DFT results

r²SCAN run on orthorhombic HfZr₂N (Cmc2₁, orthorhombic) finished: Tc assuming an effective Coulomb repulsion μ* of 0.10 = 0.19 K, Tc assuming an effective Coulomb repulsion μ* of 0.16 = 0.00 K
r²SCAN run on orthorhombic AgSe₂ (Pnnm, orthorhombic) finished: Tc assuming an effective Coulomb repulsion μ* of 0.10 = 1.7 K, Tc assuming an effective Coulomb repulsion μ* of 0.16 = 0.63 K
r²SCAN run on alpha-Zr (P6₃/mmc, hexagonal) finished: Tc assuming an effective Coulomb repulsion μ* of 0.10 = 2.2 K, Tc assuming an effective Coulomb repulsion μ* of 0.16 = 0.80 K
r²SCAN run on hexagonal YNi₆Ge₄ (P-6m2, hexagonal) finished: Tc assuming an effective Coulomb repulsion μ* of 0.10 = 0.17 K, Tc assuming an effective Coulomb repulsion μ* of 0.16 = 0.00 K
r²SCAN run on hexagonal BaTl₂ (P6₃/mmc, hexagonal) finished: Tc assuming an effective Coulomb repulsion μ* of 0.10 = 0.00 K, Tc assuming an effective Coulomb repulsion μ* of 0.16 = 0.00 K
r²SCAN run on tetragonal LaIrIn₅ (P4/mmm, tetragonal) finished: Tc assuming an effective Coulomb repulsion μ* of 0.10 = 0.00 K, Tc assuming an effective Coulomb repulsion μ* of 0.16 = 0.00 K
PBEsol + spin-orbit coupling run on tetragonal CaIr₂Si₂ (I4/mmm, tetragonal) finished: Tc assuming an effective Coulomb repulsion μ* of 0.10 = 0.00 K, Tc assuming an effective Coulomb repulsion μ* of 0.16 = 0.00 K
r²SCAN run on cubic VRh₃ (Pm-3m, cubic) finished: Tc assuming an effective Coulomb repulsion μ* of 0.10 = 0.00 K, Tc assuming an effective Coulomb repulsion μ* of 0.16 = 0.00 K